First-principles data

hafnium(IV) oxide (HfO₂), interstitial iron (Feᵢ) diffusion, polar orthorhombic, q = 0, unpaired electrons: 2 / DFT (r2SCAN) (remark: this method missed its lab check) / Em along [0 0 1]: 1.57 eV
C (Fd-3m), Sb migration by the interstitial mechanism, diamond-cubic, charge 0, unpaired electrons: 1 / hybrid DFT (HSE06) / energy barrier for three-dimensional migration: 5.82 eV
Cd₂OS(010) surface (#8), top layer Cd₂OS, then Cd₂OS / DFT (r2SCAN) / average surface stress (fxx + fyy)/2 (positive in tension): -0.1 N/m
Ni5InP (P4/mmm), (100) surface, ending in Ni2In over Ni3P / DFT (r2SCAN) / work function φ: 4.35 eV